Calculated properties

Crystal, Symmetry, Method, Result
La4Y2SbP3, Amm2, r²SCAN, mean bond length at the P site for 9-fold coordination 3.170 Å
monoclinic Cr8C7P, "C2, No. 5", r²SCAN, mean bond length at the P site for 9-fold coordination 2.222 Å; mean bond length at the C site for 9-fold coordination 2.167 Å
monoclinic Rh2Nb2AsP, "P2_1/m, No. 11", r²SCAN, mean bond length at the P site for 9-fold coordination 2.553 Å; mean bond length at the As site for 9-fold coordination 2.617 Å